HSE06 gives O vacancy near the amorphous ZrO2/amorphous Al2O3 interface (5.4 Å into the amorphous ZrO2 from interface 1, total charge 0, reaction: the O vacancy + H2 → 2 H on its cations) (remark: one path at one site in one model; the H2 is bound to the site; not checked against measurements) an energy of the final state with respect to the neutral site plus free H2 of -1.50 eV.